{"compound": "YScInN3", "system": "(010) film, about 7 Å thick (on the ordered crystal's own axes), with Al for the outermost Y", "method": "DFT (r2SCAN)", "electron affinity (EA) [eV]": 3.59}
{"compound": "NbSnS3Se", "space_group": "Cm", "system": "sheet, 1 layer", "method": "rVV10", "IP [eV]": 5.76}
{"compound": "trigonal Ge4 Si1 Sn1", "space_group": "#156", "method": "rev-vdW-DF2", "calculated energy band gap [eV]": 0.00}
{"compound": "orthorhombic Cd2 Te3 Zn1(100)", "space_group": "#44", "system": "8.9 Å thick", "method": "DFT (r2SCAN)", "calculated energy band gap [eV]": 1.97}
{"compound": "delta′-niobium mononitride", "system": "neutral nitrogen self-interstitial, 36-site supercell", "method": "DFT (PBE)", "average DOS within approximately ±0.4 eV of the Fermi level [states/eV per atom]": 0.243}
{"compound": "YNbO4", "space_group": "P21", "system": "neutral Nb vacancy, 24-atom cell", "method": "DFT (PBEsol)", "average outward movement of the atoms coordinating the defect site [Å]": 0.393, "maximum atomic displacement in the host lattice [Å]": 1.523}
{"compound": "B2 Fe1 Ni1", "system": "film, in (010) orientation,, thickness: approx. 9 Å, indexing: ordered cell, substitution: Pd for outermost Fe", "method": "DFT (PBEsol)", "calculated energy band gap [eV]": 0.00}
{"compound": "monoclinic Nb1 O8 Ta1 Y2", "space_group": "#5", "method": "SevenNet-0 (machine-learned potential)", "VRH shear modulus G [GPa]": 58.63, "Young's modulus (Voigt–Reuss–Hill average) [GPa]": 154.0, "Hill-averaged Poisson ratio": 0.314, "longitudinal wave speed cL in a polycrystal [km s⁻¹]": 5.850, "aggregate shear-wave velocity VS [km s⁻¹]": 3.048, "Debye temperature derived from elastic moduli [K]": 435.1}